We ran r2SCAN on Ca₂Ag₃Sn₄ (Fmmm, orthorhombic) and found that its unscreened free-electron (Drude) plasma energy is 4.51 eV, its minimum unscreened plasma energy over polarizations is 4.09 eV, its lowest plasmon energy is 11.53 eV, its negative of the ratio of the real to the imaginary part of the permittivity at 633 nm is 0.84, its solar absorptance of an opaque sample is 28 % and its visible light transmittance of a 10 nm film is 24 %.
When MgTi₂Sn (P4/mmm, tetragonal) is calculated with r2SCAN, the unscreened free-electron (Drude) plasma energy is 2.45 eV, the lowest plasmon energy is 14.33 eV, the solar absorptance of an opaque sample is 48 %, the visible light transmittance of a 10 nm film is 27 % and the average imaginary part of the interband relative permittivity (800–2500 nm) is 30.
We ran r2SCAN on Y₂ZnB₂ (Cmmm, orthorhombic) and found that its unscreened free-electron (Drude) plasma energy is 4.66 eV, its minimum unscreened plasma energy over polarizations is 3.52 eV, its lowest plasmon energy is 15.34 eV, its solar absorptance of an opaque sample is 49 %, its visible light transmittance of a 10 nm film is 33 % and its energy width ΔE of the hyperbolic window is 0.00 eV.
We ran r2SCAN on Pd₃Pt₃In₂ (Pmmm, orthorhombic) and found that its unscreened free-electron (Drude) plasma energy is 4.84 eV, its minimum unscreened plasma energy over polarizations is 4.37 eV, its negative of the ratio of the real to the imaginary part of the permittivity at 633 nm is 0.31, its solar absorptance of an opaque sample is 36 %, its visible light transmittance of a 10 nm film is 18 % and its energy width ΔE of the hyperbolic window is 0.00 eV.
We ran r2SCAN on Y₅RuIr₂ (Pbam, orthorhombic) and found that its unscreened free-electron (Drude) plasma energy is 2.41 eV, its minimum unscreened plasma energy over polarizations is 2.34 eV, its lowest plasmon energy is 11.64 eV, its solar absorptance of an opaque sample is 45 %, its visible light transmittance of a 10 nm film is 21 % and its energy width ΔE of the hyperbolic window is 0.00 eV.
We ran r2SCAN on CaPdAuGa2 (I-4m2) and found that its unscreened free-electron (Drude) plasma energy is 5.94 eV, its minimum unscreened plasma energy over polarizations is 5.75 eV, its lowest plasmon energy is 11.95 eV, its negative of the ratio of the real to the imaginary part of the permittivity at 633 nm is 1.1, its solar absorptance of an opaque sample is 27 % and its visible light transmittance of a 10 nm film is 38 %.
When SrSnSi (C2/m, monoclinic) is calculated with r2SCAN, the unscreened free-electron (Drude) plasma energy is 1.54 eV, the minimum unscreened plasma energy over polarizations is 1.03 eV, the lowest plasmon energy is 12.70 eV, the solar absorptance of an opaque sample is 55 %, the visible light transmittance of a 10 nm film is 19 % and the energy width ΔE of the hyperbolic window is 0.01 eV.
When NbSn5 (Pmma) is calculated with r2SCAN, the unscreened free-electron (Drude) plasma energy is 3.07 eV, the minimum unscreened plasma energy over polarizations is 2.88 eV, the lowest plasmon energy is 14.78 eV, the negative of the ratio of the real to the imaginary part of the permittivity at 633 nm is 0.05, the solar absorptance of an opaque sample is 35 % and the visible light transmittance of a 10 nm film is 10 %.
When Pd₄Pt₄Al (I4/mmm, tetragonal) is calculated with r2SCAN, the unscreened free-electron (Drude) plasma energy is 5.97 eV, the minimum unscreened plasma energy over polarizations is 5.68 eV, the lowest plasmon energy is 22.59 eV, the negative of the ratio of the real to the imaginary part of the permittivity at 633 nm is 0.93, the solar absorptance of an opaque sample is 25 % and the visible light transmittance of a 10 nm film is 23 %.
We ran r2SCAN on Ca₂Zn₄AlGe₃ (P4̄m2, tetragonal) and found that its unscreened free-electron (Drude) plasma energy is 4.37 eV, its minimum unscreened plasma energy over polarizations is 1.42 eV, its lowest plasmon energy is 13.99 eV, its solar absorptance of an opaque sample is 46 %, its visible light transmittance of a 10 nm film is 19 % and its energy width ΔE of the hyperbolic window is 0.62 eV.
When Ca2Ni (C2/m) is calculated with r2SCAN+rVV10, the unscreened free-electron (Drude) plasma energy is 2.97 eV, the minimum unscreened plasma energy over polarizations is 2.67 eV, the lowest plasmon energy is 9.53 eV, the negative of the ratio of the real to the imaginary part of the permittivity at 633 nm is 0.44, the solar absorptance of an opaque sample is 39 % and the visible light transmittance of a 10 nm film is 35 %.
We ran r2SCAN+rVV10 on Cs2Pd2Au (R-3m) and found that its unscreened free-electron (Drude) plasma energy is 3.75 eV, its minimum unscreened plasma energy over polarizations is 1.48 eV, its lowest plasmon energy is 3.90 eV, its spectral width of the transmission window above the plasmon is 0.00 eV, its negative of the ratio of the real to the imaginary part of the permittivity at 633 nm is 0.33 and its solar absorptance of an opaque sample is 55 %.
We ran r2SCAN on Mg₂BiN (R3̄m, rhombohedral) and found that its unscreened free-electron (Drude) plasma energy is 6.16 eV, its minimum unscreened plasma energy over polarizations is 0.35 eV, its lowest plasmon energy is 2.20 eV, its threshold photon energy ħω_ib for interband absorption is 0.76 eV, its spectral width of the transmission window above the plasmon is 0.00 eV and its solar absorptance of an opaque sample is 42 %.
We ran r2SCAN on Mg₂Ni₅B₂As (P4/mbm, tetragonal) and found that its unscreened free-electron (Drude) plasma energy is 3.69 eV, its minimum unscreened plasma energy over polarizations is 3.19 eV, its lowest plasmon energy is 14.95 eV, its negative of the ratio of the real to the imaginary part of the permittivity at 633 nm is 0.08, its solar absorptance of an opaque sample is 40 % and its visible light transmittance of a 10 nm film is 27 %.
We ran r2SCAN on LaMg₄Si₂ (P4₂/mnm, tetragonal) and found that its unscreened free-electron (Drude) plasma energy is 4.07 eV, its minimum unscreened plasma energy over polarizations is 3.84 eV, its lowest plasmon energy is 13.06 eV, its negative of the ratio of the real to the imaginary part of the permittivity at 633 nm is 0.08, its solar absorptance of an opaque sample is 42 % and its visible light transmittance of a 10 nm film is 24 %.
We ran r2SCAN on Hf4C2As (Cmcm) and found that its unscreened free-electron (Drude) plasma energy is 3.05 eV, its minimum unscreened plasma energy over polarizations is 2.27 eV, its lowest plasmon energy is 20.16 eV, its solar absorptance of an opaque sample is 50 %, its visible light transmittance of a 10 nm film is 35 % and its energy width ΔE of the hyperbolic window is 0.00 eV.